DFT (r2SCAN) run on CaAg2Sn (#59), 119Sn Mössbauer resonance finished: tin isomer shift referenced to SnO2 or CaSnO3 = 1.89 mm/s, Sn Mössbauer ΔE_Q = 0.67 mm/s, Sn-site V_zz = -7.96 ×10²¹ V/m², η_Q(Sn) = 0.23
r²SCAN+U run on TiO (titanium(II) oxide) (#6) finished: average Bader charge of Ti = 1.41 e, average Bader charge of O = -1.41 e
DFT (r2SCAN) run on Nd3UO6Cl3 (#176) finished: Cl-site V_zz = -2.54 ×10²¹ V/m², η_Q(Cl) = 0.84, modulus of the chlorine nuclear quadrupole coupling e²Qq/h = 5.02 MHz, maximum chlorine nuclear quadrupole resonance (NQR) frequency = 2.79 MHz
r²SCAN+rVV10 run on CsAg2IrCl8 (#2) finished: minimum iridium–chlorine bond distance d_min = 2.32 Å, minimum silver–chlorine bond distance d_min = 2.49 Å, minimum cesium–chlorine bond distance d_min = 3.50 Å
DFT (r2SCAN) run on Pt5SiSb (#123) finished: 5p-projected electron count per Sb site in the occupied bands = 3.1, mean energy of the filled antimony 5p states measured from the Fermi level = -5.72 eV
r²SCAN+rVV10 run on Ba3Ac2UAs6 (#12) finished: 5p-projected electron count per Ba site in the occupied bands = 6.0, band center ε_5p − E_VBM of occupied Ba states = -12.80 eV, 6d-projected electron count per Ac site in the occupied bands = 1.9, 5f-projected electron count per Ac site in the occupied bands = 0.4, band center ε_5f − E_VBM of occupied Ac states = -2.22 eV, 6d-projected electron count per U site in the occupied bands = 2.9
DFT (r2SCAN) run on NH4AgBr3 (#115) finished: modulus of the hydrogen nuclear quadrupole coupling e²Qq/h = 0.210 MHz, maximum hydrogen nuclear quadrupole resonance (NQR) frequency = 0.158 MHz
DFT (r2SCAN) run on MnRh3Pt (P21/m) finished: Mn-site V_zz = -1.06 ×10²¹ V/m², η_Q(Mn) = 0.77, modulus of the manganese nuclear quadrupole coupling e²Qq/h = 8.43 MHz, maximum manganese nuclear quadrupole resonance (NQR) frequency = 2.31 MHz